| Formula | Symmetry | Case | observed | Theory | Remark | Result |
|---|---|---|---|---|---|---|
| Ba4PbSb2 | I-42d, No. 122 | - | - | r2SCAN meta-GGA | - | ΔE_f -1.07 eV/atom |
| Be19Sn3Ge20P38 | P2, No. 3 | (102) surface plane | - | r2SCAN meta-GGA | may be polar | surface energy per unit area 1.09 J m⁻² |
| Ta2C | P63mc | - | Ta2C (hexagonal): density = 15.1 g/cm³ (298 K) | r2SCAN meta-GGA | - | crystal density 14.95 g/cm3; density of states at the Fermi level 0.251 per eV per atom |
| Tm2Ru2Sn | Fdd2, No. 43 | (010) surface plane | - | RPBE | - | energy of nitrogen adsorption with the revised Perdew–Burke–Ernzerhof (RPBE) functional -0.47 eV |
| Sc3Sb2N2 | R-3m, No. 166 | - | - | r2SCAN meta-GGA | - | ΔE_f -1.43 eV/atom |
| Rb2Sc6Se6S3 | P-31m, No. 162 | - | - | r2SCAN meta-GGA | - | net magnetic moment μ 0.00 μB/atom |
| MoO2 | R3m, No. 160 | - | MoO2 (P21/c): formation enthalpy = -588.9 kJ/mol (298 K) | r2SCAN+rVV10 | - | ΔE_f -2.09 eV/atom |
| Li2CdGeO4 | I-42m, No. 121 | face: (0 0 1) | - | a learned potential, on slabs that it relaxed and DFT didn't | - | weighted surface energy ⟨γ⟩ from the Wulff construction (slabs optimised with an ML potential, not with DFT) 1.16 J m⁻²; Wulff area fraction of the main facet family from slabs relaxed with a machine-learning potential but not with DFT 63 %; equilibrium morphology flatness from MLFF-optimised slabs without DFT re-optimisation 1.22; elongation of the Wulff construction from slabs optimized with a machine learning interatomic potential but not with DFT 1; sphericity Ψ of the Wulff construction from slabs optimized with a machine-learned interatomic potential and not with DFT 0.92; {001} contribution to the surface area of the equilibrium crystal shape (ECS), from slabs optimized with an ML potential rather than DFT 19 % |
| Ta7HgTeSe | P4/nmm, No. 129 | - | - | r2SCAN+rVV10 | - | average volume per atom 20.4 A^3/atom |
| Ca6MnN5 | P6_3/mcm, No. 193 | (10-11) surface plane | - | r2SCAN meta-GGA | may be polar | surface energy per unit area 1.09 J m⁻² |
| FeIr2Be | Fm-3m | - | - | r2SCAN meta-GGA | - | crystal density 15.21 g/cm3; formation energy with respect to competing phases 20 meV per atom; atomization energy per atom 6.04 eV/atom; density of states at the Fermi level 0.35 per eV per atom |
| CsC8Te | P-1, No. 2 | - | - | r2SCAN meta-GGA | - | ΔE_f -0.17 eV/atom |
| LaYO2F2 | R3m, No. 160 | - | - | HSE06 hybrid DFT | - | net magnetic moment μ 0.00 μB/atom |
| CdF2·2H2O | I-4m2, No. 119 | scheme: MBD-FI, parts: layers | - | HSE06 without dispersion (on r2SCAN+D4's structures) | - | HSE06 interlayer binding energy without van der Waals correction 74.7 meV Å⁻² |
| ScIn3S6 | R3 | (0001) surface | - | r2SCAN meta-GGA | - | surface energy per unit area 0.27 J m⁻² |
| RuPt | P4/mmm, No. 123 | - | - | r2SCAN meta-GGA | - | average volume per atom 14.4 A^3/atom |